Calculated properties

- amorphous InGaZnO4 with a low mass density of 5.24 g cm⁻³, O atom (of a hydroxyl; neighbours Ga at 1.88 Å (which has 4 O), In at 2.15 Å (5 O); H at 0.966 Å; 0.97 Å from the defect) at interstitial H (charge +1; as a hydroxyl; nearest metals Ga at 2.4 Å, In at 2.6 Å, Zn at 3.2 Å, Zn at 3.4 Å and Ga at 3.8 Å), broadening of 1 eV, energy axis shifted so the ZnO peak matches experiment: r2SCAN with a full core hole (remark: such values missed their lab check; a learned potential made the glass; the structure isn't a minimum in HSE06) onset energy of the oxygen K-edge NEXAFS spectrum at the 0.25 Mb level 533.81 eV, O K-edge XAS centroid (528–548 eV) 539.69 eV, O K-edge XANES peak energy (peak 1 of 4) 535.7 eV, hν at the 2nd of 4 O K-edge absorption maxima 537.8 eV, position of the 3rd of 4 oxygen K-edge X-ray absorption peaks 541.2 eV, O K-edge XANES peak energy (peak 4 of 4) 546.9 eV